Compound  Symmetry  Case  Functional  Result
Sn2GeSi(110) surface  I-42d  4.3 Å film, hydrogen-capped  DFT-HSE06  theoretical smallest direct gap 2.560 eV
Ti4SiBi2  -  (101) film, about 9 Å thick (on the ordered crystal's own axes), with Hf for the outermost Ti  DFT-PBEsol  density of states within about 0.2 eV of the Fermi level 1.190 states/eV per atom